Simulation summary

Formula; Theory; Shortest nearest-neighbor distance across the interface [Å]; Potential step due to the interface dipole [eV]
aluminum (100) (Fm-3m) on Mg2NF (001) (I4_1/amd); r2SCAN+rVV10; 1.93; 1.62